Calculated properties

Task: estimate the PBEsol+U result for PbHgZn2S4 [R3m].
Answer: electron band mass 0.70 m_e

Q: What does r2SCAN+D3(BJ) give for Y2InSbTe6 [Cm]?
A: The electron band mass is 0.36 m_e.